Calculated properties

At the r²SCAN level, rhombohedral B2CaGeO6 (space group No. 148) shows a highest mode slope of 5.0 cm-1/GPa, a highest mode Gruneisen parameter of 0.53, a least Gruneisen parameter of modes from 50 cm-1 of -0.11 and a bulk modulus of 134 GPa. At the r²SCAN level, Ho2O2S (space group P-3m1) shows a highest mode slope of 3.0 cm-1/GPa, a highest mode Gruneisen parameter of 0.85, a least Gruneisen parameter of modes from 50 cm-1 of 0.78 and a bulk modulus of 134 GPa. At the r²SCAN level, Ti4NbC4 (space group I4/m) shows a highest mode slope of 2.7 cm-1/GPa, a highest mode Gruneisen parameter of 0.90, a least Gruneisen parameter of modes from 50 cm-1 of 0.8 and a bulk modulus of 221 GPa. According to r²SCAN, Tb2OSeF2 (space group P63/m) has a highest mode slope of 4.0 cm-1/GPa, a highest mode Gruneisen parameter of 0.72, a least Gruneisen parameter of modes from 50 cm-1 of 0.5 and a bulk modulus of 99 GPa.